DFT results

Q: What does HSE06 give for Cu2NiTaO6 in P1?
A: The max. abs. magnetic moment per Ni atom (within atomic spheres) is 1.71 Bohr magnetons, the max. abs. magnetic moment per Cu atom (within atomic spheres) is 1.00 Bohr magnetons and the max. abs. magnetic moment per O atom (within atomic spheres) is 0.24 Bohr magnetons.

Q: What does HSE06 give for Cs2Cu2AuI6 in C2/m?
A: The max. abs. magnetic moment per Au atom (within atomic spheres) is 0.22 Bohr magnetons.

Q: What does HSE06 give for CuP2TeO8 in P21/m?
A: The max. abs. magnetic moment per Cu atom (within atomic spheres) is 0.78 Bohr magnetons.

Task: estimate the HSE06 result for CaIr2O6 in P-31m.
Answer: max. abs. magnetic moment per Ir atom (within atomic spheres) 0.82 Bohr magnetons and max. abs. magnetic moment per O atom (within atomic spheres) 0.26 Bohr magnetons

Task: estimate the HSE06 result for Sr2CuO2Cl2 in I4/mmm.
Answer: max. abs. magnetic moment per Cu atom (within atomic spheres) 0.67 Bohr magnetons
As measured, Sr2CuO2Cl2 (I4/mmm) has an ordered moment of 0.34 μB (K2NiF4 type, single crystal, for Cu, 10 K, neutron diffraction).

Q: What does HSE06 give for V2O3F3 in P1?
A: The max. abs. magnetic moment per V atom (within atomic spheres) is 0.77 Bohr magnetons and the max. abs. magnetic moment per O atom (within atomic spheres) is 0.13 Bohr magnetons.

Task: estimate the HSE06 result for HgPa2F9 in P6/mmm.
Answer: max. abs. magnetic moment per Pa atom (within atomic spheres) 0.41 Bohr magnetons

Task: estimate the HSE06 result for KLiSbBr6 in P312.
Answer: max. abs. magnetic moment per Sb atom (within atomic spheres) 0.16 Bohr magnetons and max. abs. magnetic moment per Br atom (within atomic spheres) 0.10 Bohr magnetons